[r2SCAN+U] Mg2Mn3O8 in R3m: electrons per atom (filled shells, Mn 3d) = 4.8, band centre from the valence band top (filled shells, Mn 3d) = -3.89 eV, electrons per atom (filled shells, O 2p) = 5.0, band centre from the valence band top (filled shells, O 2p) = -2.76 eV
[r²SCAN] YAg2In in Fm-3m: electrons per atom (filled shells, Y 4d) = 2.3, band centre from the Fermi level (filled shells, Y 4d) = -2.30 eV, electrons per atom (filled shells, Ag 4d) = 9.7, band centre from the Fermi level (filled shells, Ag 4d) = -5.22 eV, electrons per atom (filled shells, In 5s) = 1.2, band centre from the Fermi level (filled shells, In 5s) = -6.00 eV
[r²SCAN] SrNiSn2 in R-3m: electrons per atom (filled shells, Ni 3d) = 9.0, band centre from the Fermi level (filled shells, Ni 3d) = -1.61 eV, electrons per atom (filled shells, Sn 5s) = 1.5, band centre from the Fermi level (filled shells, Sn 5s) = -7.40 eV, electrons per atom (filled shells, Sn 5p) = 3.1, band centre from the Fermi level (filled shells, Sn 5p) = -2.71 eV
[r²SCAN] ThCr2Si2-type SrPd2Sb2 in I4/mmm: electrons per atom (filled shells, Pd 4d) = 9.4, band centre from the Fermi level (filled shells, Pd 4d) = -3.22 eV, electrons per atom (filled shells, Sb 5s) = 1.7, band centre from the Fermi level (filled shells, Sb 5s) = -9.90 eV, electrons per atom (filled shells, Sb 5p) = 3.7, band centre from the Fermi level (filled shells, Sb 5p) = -3.46 eV
[r2SCAN+U] Cu3Ni4NbO12 in Im-3: electrons per atom (filled shells, O 2p) = 5.0, band centre from the Fermi level (filled shells, O 2p) = -4.15 eV
[r2SCAN+rVV10] FrKPo2 in P-6m2: electrons per atom (filled shells, K 3p) = 6.0, band centre from the valence band top (filled shells, K 3p) = -14.16 eV, electrons per atom (filled shells, Po 6p) = 4.7, band centre from the valence band top (filled shells, Po 6p) = -1.30 eV
[r2SCAN+U] NaCaMnO4 in Cmcm: electrons per atom (filled shells, Mn 3d) = 4.8, band centre from the valence band top (filled shells, Mn 3d) = -4.37 eV, electrons per atom (filled shells, O 2p) = 5.0, band centre from the valence band top (filled shells, O 2p) = -2.90 eV
[r²SCAN] Ti2Pd2Zn3 in C2/m: electrons per atom (filled shells, Ti 3d) = 3.0, band centre from the Fermi level (filled shells, Ti 3d) = -1.98 eV, electrons per atom (filled shells, Pd 4d) = 9.3, band centre from the Fermi level (filled shells, Pd 4d) = -4.03 eV, electrons per atom (filled shells, Zn 3d) = 10, band centre from the Fermi level (filled shells, Zn 3d) = -7.61 eV
[r²SCAN] YFeSb2 in P4/nmm: electrons per atom (filled shells, Sb 5p) = 3.7, band centre from the Fermi level (filled shells, Sb 5p) = -3.32 eV
[r²SCAN] LaZrAu2Ga2 in P-6m2: electrons per atom (filled shells, Au 5d) = 9.5, band centre from the Fermi level (filled shells, Au 5d) = -5.34 eV, electrons per atom (filled shells, Ga 4s) = 1.2, band centre from the Fermi level (filled shells, Ga 4s) = -6.84 eV, electrons per atom (filled shells, Ga 4p) = 2.5, band centre from the Fermi level (filled shells, Ga 4p) = -2.83 eV
[r²SCAN] α-GaPO4: electrons per atom (filled shells, Ga 4s) = 0.5, band centre from the valence band top (filled shells, Ga 4s) = -7.14 eV, electrons per atom (filled shells, Ga 4p) = 0.8, band centre from the valence band top (filled shells, Ga 4p) = -4.37 eV, electrons per atom (filled shells, P 3p) = 1.0, band centre from the valence band top (filled shells, P 3p) = -4.77 eV
[r²SCAN] pseudowollastonite-type YSiO2N in C2/c: electrons per atom (filled shells, Y 4d) = 1.1, band centre from the valence band top (filled shells, Y 4d) = -2.81 eV, electrons per atom (filled shells, Si 3p) = 1.0, band centre from the valence band top (filled shells, Si 3p) = -4.15 eV, electrons per atom (filled shells, O 2p) = 5.0, band centre from the valence band top (filled shells, O 2p) = -2.87 eV